First-principles data

Compound  Symmetry  System  Theory  Density of states within about 0.4 eV of the Fermi energy [states/eV per atom]
trigonal In2Al4N5Sb  P3m1  at a pressure of 3 GPa  SCAN  0.105
hexagonal W6MoN7  P-6m2  (11-20) plane strained biaxially by +2%  optB86b-vdW  0.540